Computed values

BiAuOSe in #67 by DFT (r2SCAN) (remark: doubtful: the gap is so narrow that the bands may be crossed or inverted) -> calculated band gap 0.02 eV
NaCsPH in #156, P = 1 GPa by SG4 -> calculated smallest direct gap 1.591 eV
NiRh₃La₂ in #166 by MACE-MPA-0 (machine-learned potential) -> volume 18.5 Å³ per atom
Ga₃Ba₃Ge₂SbO₁₄ in #150 by hybrid DFT (HSE06) (remark: without LO-TO splitting) -> highest zone-center phonon frequency 839 cm⁻¹
K₂H₂Se in #15 by r²SCAN+SOC (remark: doubtful) -> hole mass (harmonic mean over directions) 3.433 m_e
InGaTe3 in Cmc21 by r²SCAN+D3(BJ)-ATM -> calculated band gap 0.84 eV
SnPtPd₂ in #123 by vdW-DF2 -> density of states within about 0.2 eV of the Fermi level 0.279 states/eV per atom, mean Fermi velocity 2.430 10⁵ m/s
Y₂TbSi₆ in #166 by hybrid DFT (HSE06) (remark: not the ground state) -> net magnetic moment 0.67 μB per atom
AgLuSrSe₃ in #63 by DFT (r2SCAN) -> lowest optical phonon at the zone centre (negative if imaginary) 37.63 cm⁻¹
TiPtSi in P63mc by DFT (PBEsol) -> density of states within about 0.2 eV of the Fermi level 0.334 states/eV per atom, shear modulus (Hill average) 75.50 GPa, Young's modulus (Hill average) 198.2 GPa, elastic constant C11 328.5 GPa, elastic constant C12 173.3 GPa, elastic constant C13 115.3 GPa
TiAs₂S₆ in #146, (0001) biaxial strain, ε = +1.5% by BEEF-vdW -> volume 27.2 Å³ per atom
BeMg₃N₂O in #123 by DFT (PBEsol) -> elastic constant C33 326.7 GPa, elastic constant C44 43.90 GPa, Poisson's ratio (Hill average) 0.267, longitudinal speed of sound in a polycrystal 8.880 km/s, transverse speed of sound in a polycrystal 5.003 km/s, elastic Debye temperature 763.7 K